Computed values

With DFT-r2SCAN, we obtain for NbTi (Pmma) a maximum ρλ over the transport axes of 28.5 ×10⁻¹⁶ Ω m².
Calculations on CaCu5In7 (Imm2) with DFT-r2SCAN yield a maximum ρλ over the transport axes of 17.9 ×10⁻¹⁶ Ω m².
Calculations on AgCu2Pd2Y (Imm2) with DFT-r2SCAN yield a maximum ρλ over the transport axes of 23.3 ×10⁻¹⁶ Ω m².
Calculations on GaRu2Y2 (Immm) with DFT-r2SCAN yield a maximum ρλ over the transport axes of 21.5 ×10⁻¹⁶ Ω m².
With DFT-r2SCAN, we obtain for NbPdTa6 (Cmmm) a maximum ρλ over the transport axes of 14.2 ×10⁻¹⁶ Ω m².
Calculations on As2NiSc2 (P63/mmc) with DFT-r2SCAN yield a maximum ρλ over the transport axes of 54.2 ×10⁻¹⁶ Ω m².
With DFT-r2SCAN, we obtain for Ga2MgP2 (P63/mmc) a maximum ρλ over the transport axes of 164 ×10⁻¹⁶ Ω m².
Calculations on Ta3W (R-3m) with DFT-r2SCAN yield a maximum ρλ over the transport axes of 5.85 ×10⁻¹⁶ Ω m².
Calculations on Ga3LaMg (Cmcm) with DFT-r2SCAN yield a maximum ρλ over the transport axes of 34.0 ×10⁻¹⁶ Ω m².
Calculations on NiRhSn (P4/nmm) with DFT-r2SCAN yield a maximum ρλ over the transport axes of 12.5 ×10⁻¹⁶ Ω m².
With DFT-r2SCAN, we obtain for beta-ditantalum hydride a maximum ρλ over the transport axes of 9.91 ×10⁻¹⁶ Ω m².
Calculations on Au4Zn5 (C2/m) with DFT-r2SCAN yield a maximum ρλ over the transport axes of 10.4 ×10⁻¹⁶ Ω m².
Calculations on CRhTi3 (Cmcm) with DFT-r2SCAN yield a maximum ρλ over the transport axes of 17.1 ×10⁻¹⁶ Ω m².
With r²SCAN+rVV10, we obtain for BaCuS3 (P21) a maximum ρλ over the transport axes of 84.9 ×10⁻¹⁶ Ω m².
Calculations on TiNbMn2 (P4/mmm) with DFT-r2SCAN yield a maximum ρλ over the transport axes of 10.1 ×10⁻¹⁶ Ω m² and a current spin polarisation P of -29 %.
With DFT-r2SCAN, we obtain for Pd5SeZn (P4/mmm) a maximum ρλ over the transport axes of 34.8 ×10⁻¹⁶ Ω m².
With DFT-r2SCAN, we obtain for Al2AuMg3Y3 (P-62m) a maximum ρλ over the transport axes of 74.2 ×10⁻¹⁶ Ω m².
With DFT-r2SCAN, we obtain for In5IrNa (P4/mmm) a maximum ρλ over the transport axes of 15.7 ×10⁻¹⁶ Ω m².
Calculations on Ge2MgNd2 (P4/mbm) with DFT-r2SCAN yield a maximum ρλ over the transport axes of 43.2 ×10⁻¹⁶ Ω m².
Calculations on GaZnZr (P63/mmc) with DFT-r2SCAN yield a maximum ρλ over the transport axes of 27.2 ×10⁻¹⁶ Ω m².
Calculations on Al6BaIr (P4/mmm) with DFT-r2SCAN yield a maximum ρλ over the transport axes of 31.0 ×10⁻¹⁶ Ω m².
Calculations on D024 Al3Dy with DFT-r2SCAN yield a maximum ρλ over the transport axes of 21.8 ×10⁻¹⁶ Ω m².
Calculations on B4Ir5Rh (C2/m) with DFT-r2SCAN yield a maximum ρλ over the transport axes of 12.8 ×10⁻¹⁶ Ω m².
Calculations on AgBr5CuTl2 (Cmc21) with r²SCAN+U+rVV10 yield a maximum ρλ over the transport axes of 341 ×10⁻¹⁶ Ω m² and a current spin polarisation P of -24 %.
With DFT-r2SCAN, we obtain for Pt3Ta2Zn (P4/mmm) a maximum ρλ over the transport axes of 13.1 ×10⁻¹⁶ Ω m².
With DFT-r2SCAN, we obtain for Zr8Co2Zn (C2/m) a maximum ρλ over the transport axes of 38.3 ×10⁻¹⁶ Ω m².
Calculations on Pd6Cu2Sb (C2/m) with DFT-r2SCAN yield a maximum ρλ over the transport axes of 14.3 ×10⁻¹⁶ Ω m².
Calculations on CaLa2Zn (P4/mmm) with DFT-r2SCAN yield a maximum ρλ over the transport axes of 21.2 ×10⁻¹⁶ Ω m².
With DFT-r2SCAN, we obtain for Sr3Tl5 (Cmcm) a maximum ρλ over the transport axes of 33.5 ×10⁻¹⁶ Ω m².
With DFT-r2SCAN, we obtain for InNiRu2Sc4 (R-3m) a maximum ρλ over the transport axes of 20.2 ×10⁻¹⁶ Ω m².
Calculations on CGe2Hf4N (P-3m1) with DFT-r2SCAN yield a maximum ρλ over the transport axes of 19.2 ×10⁻¹⁶ Ω m².
With DFT-r2SCAN, we obtain for AgCaMgZn2 (Imm2) a maximum ρλ over the transport axes of 10.6 ×10⁻¹⁶ Ω m².